[DFT (r2SCAN)] CaAlTaO5 (C2/c), neutral Ca vacancy, Ca-rich: total magnetic moment change ΔM = 0.0 μ_B
[r2SCAN+U] MgV₂O₄ (I4₁/a), neutral O-site vacancy, O-rich chemical potentials: total magnetic moment change ΔM = 0.0 μ_B